Simulation summary

formula & space group & system & functional & remark & surface energy γ [J m⁻²] \\
\hline
pyrite-type RhO$_{2}$ & - & (111) surface plane, 8.3-Å-thick slab & DFT-r2SCAN & - & 1.58 \\
SnAuSb$_{2}$ & Cmmm & (100) surface plane, 8.8-Å-thick slab & DFT-HSE06 & doubtful: it includes the strain energy of another functional's geometry & 0.46 \\
Ag4SiO4 & P42/n & (001) surface, 9.3 Å film & DFT-PBEsol & - & 0.66 \\
SnAu$_{3}$In & Pmmn & (100) surface plane, 3.7-Å-thick slab & SevenNet-l3i5 (machine-learned potential) & - & 0.45 \\
Al$_{4}$ScY$_{3}$ & P4/mmm & (110) surface plane, 12.4-Å-thick slab & DFT-PBEsol & - & 1.28 \\
Ga3AlBAs5 & Imm2 & (100) surface, 3.8 Å film & DFT-PBEsol & - & 0.59 \\
AlAg$_{2}$ & C2/c & (001) surface plane, 11.5-Å-thick slab & PET-OMAD-S (machine-learned potential) & - & 0.93 \\
Ni$_{2}$PtCoSi$_{5}$ & P3m1 & (11$\bar{2}$0) surface plane, 3.7-Å-thick slab & DFT-r2SCAN & - & 1.42 \\
NiZr$_{2}$P$_{2}$ & P6$_{3}$/mmc & (10$\bar{1}$0) surface plane, 9.7-Å-thick slab & DFT (LDA) & doubtful: it includes the strain energy of another functional's geometry & 2.56 \\
Bi$_{2}$HgSn$_{2}$ & P$\bar{1}$ & (100) surface plane, 8.8-Å-thick slab & DFT-r2SCAN & doubtful: it includes the strain energy of another functional's geometry & 0.31 \\
Ni$_{3}$Pt & R$\bar{3}$m & (11$\bar{2}$0) surface plane, 7.8-Å-thick slab & MACE-MPA-0 (machine-learned potential) & - & 2.31 \\
Al$_{5}$Co$_{4}$Ir & P4/mmm & (110) surface plane, 4.1-Å-thick slab & DFT-PBEsol & - & 2.50 \\
YCaSe$_{2}$F & P4/nmm & (100) surface plane, 4.0-Å-thick slab & DFT-PBEsol & - & 0.52 \\
Pt3Zn2 & P4/mmm & (110) surface, 7.9 Å film & DFT-HSE06 & doubtful: it includes the strain energy of another functional's geometry & 1.72 \\
AgYBaSe$_{3}$ & Cmcm & (110) surface plane, 12.1-Å-thick slab & PET-OMAD-S (machine-learned potential) & - & 0.58 \\
AlCuSe$_{2}$ & P4$_{2}$/m & (101) surface plane, 12.5-Å-thick slab & r²SCAN+D3(BJ) & - & 0.52 \\
AlMo$_{2}$C & R3m & (11$\bar{2}$0) surface plane, 9.0-Å-thick slab & r²SCAN+SOC & - & 2.57 \\
InNi$_{2}$La$_{2}$ & P4/mbm & (100) surface plane, 11.3-Å-thick slab & DFT-PBEsol & - & 1.21 \\
GaZn$_{3}$Cu & Cmcm & (100) surface plane, 8.6-Å-thick slab & rev-vdW-DF2 & doubtful: it includes the strain energy of another functional's geometry & 0.84 \\
wolframite-type MgMoO4 & P2/c & (110) surface, 7.2 Å film & DFT-r2SCAN & - & 0.82 \\
RhLaSi$_{2}$ & Cmcm & (001) surface plane, 6.3-Å-thick slab & PET-OMat-S (machine-learned potential) & - & 1.16 \\
Al$_{2}$CuRu$_{3}$ & P$\bar{3}$m1 & (10$\bar{1}$0) surface plane, 3.6-Å-thick slab & BEEF-vdW & doubtful: it includes the strain energy of another functional's geometry & 2.37 \\
Sc2C & P-3m1 & (11-20) surface, 11.5 Å film & MACE-MPA-0 (machine-learned potential) & - & 1.52 \\
orthorhombic FeYO$_{3}$ & Pnma & (100) surface plane, 11.1-Å-thick slab & DFT-r2SCAN & doubtful: it includes the strain energy of another functional's geometry & 1.15 \\
hcp Ba & - & (0001) surface plane, 7.1-Å-thick slab & MACE-MPA-0 (machine-learned potential) & - & 0.23 \\
Cu$_{2}$RbFrTe$_{2}$ & Cm & (010) surface plane, 8.7-Å-thick slab & DFT-PBEsol & - & 0.40 \\
In$_{3}$ZnBa & I4mm & (100) surface plane, 9.4-Å-thick slab & DFT-HSE06 & doubtful: it includes the strain energy of another functional's geometry & 0.68 \\
Ca3InO & P63/mmc & (11-20) surface, 10.2 Å film & HISS & doubtful: it includes the strain energy of another functional's geometry & 0.91 \\
AmOCl & P4/nmm & (101) surface plane, 10.2-Å-thick slab & DFT-PBEsol & - & 0.86 \\
Cu$_{4}$Pt$_{5}$ & I4/mmm & (100) surface plane, 4.0-Å-thick slab & DFT-PBEsol & - & 2.04 \\
InCu$_{2}$Ca & Pmma & (001) surface plane, 14.3-Å-thick slab & DFT-PBEsol & - & 0.74 \\
Ga$_{6}$Ir$_{4}$Y & I$\bar{4}$2m & (001) surface plane, 13.8-Å-thick slab & r²SCAN+SOC & doubtful: it includes the strain energy of another functional's geometry & 1.77 \\